Calculated properties

Crystal  Space group  Case  Functional  Remark  Result
monoclinic Mo2 S7 Se1 W2  Pm  -1.6% biaxial strain in the (001) plane  PBE+D3(BJ)  -  direction-averaged hole mass m_h (harmonic mean) 0.806 m₀; strain energy E_s 8.542 meV/atom; mean biaxial stress (tension positive) -4.799 GPa
orthorhombic ordered W0.25Mo0.75Te2  Imm2  at 1.5 GPa  r²SCAN+rVV10  -  largest W–ligand distance in the first coordination shell 2.719 angstrom; ΔV/V_0 -3.644 %
orthorhombic O6 Sn1 Sr1 Ti2  Amm2  -  SCAN  doubtful  direction-averaged hole mass m_h (harmonic mean) 1.635 m₀
Hf1 Se2 Te2 Zr1  -  freestanding sheet, -1.5% biaxial strain in its plane  PBEsol  doubtful  electron work function 4.83 eV
tetragonal Ag1 Te2 Y1  P-42_1m  -  HSEsol  -  calculated band gap E_g 1.46 eV
Ta3NbO10  Amm2  at 3 GPa  PBE0@PBE  -  calculated band gap E_g 5.55 eV
cubic Ba1 Gd1  Pm-3m  +2% biaxial strain in the (001) plane, other dimensions held  LDA  doubtful  D(E) averaged from about 0.2 eV below to about 0.2 eV above E_F 3.613 states/eV per atom; spin polarization near the Fermi level -50.75 %
orthorhombic ZnSiN2  Pna21  -3% uniaxial strain along [001]  HSE06  -  calculated direct band gap 5.253 eV
demicheleite-(Br) (BiSBr)  Pnma  +3.6% uniaxial strain along [010], other dimensions held  PBE+D3(BJ)  -  strain energy E_s 6.372 meV/atom; uniaxial stress (+ tensile, − compressive) 2.096 GPa
rhombohedral Co2 O1 S1  R-3m  spins ferromagnetic  LDA  -  D(E) averaged from about 0.4 eV below to about 0.4 eV above E_F 1.155 states/eV per atom; spin polarization near the Fermi level -51.15 %; maximum local spin moment 1.076 Bohr magnetons
trigonal Cr1 N6 Nb4 Ta1  P3m1  +0.8% uniaxial strain along [11-20]  PET-MAD-S 1.6 (machine-learned potential)  -  cell volume per atom 10.5 Å3/atom
tetragonal Bi1 Ni2 Y5  I4/mcm  +1.2% biaxial strain in the (001) plane  PBEsol  doubtful: the average over energy may be far from the value at the Fermi level itself, and can even change the other way  D(E) averaged from about 0.4 eV below to about 0.4 eV above E_F 1.033 states/eV per atom
CeCu2Ge2  I4/mmm  +0.75% biaxial strain in the (001) plane  PBE  -  cell volume per atom 17.8 Å3/atom
rhombohedral ordered Ga0.8In0.2N  R-3m  +1% biaxial strain in the (0001) plane, other dimensions held  PBEsol  -  electron effective mass 0.22 m₀
rhombohedral As1 F1 Hg2  R3m  at 2 GPa  PBE  -  cell volume per atom 24.6 Å3/atom
tetragonal C2 Hf1 Mo1  P4/mmm  -  revTPSS  -  D(E) averaged from about 0.2 eV below to about 0.2 eV above E_F 0.392 states/eV per atom; Fermi velocity averaged over the Fermi surface 6.748 10⁵ m/s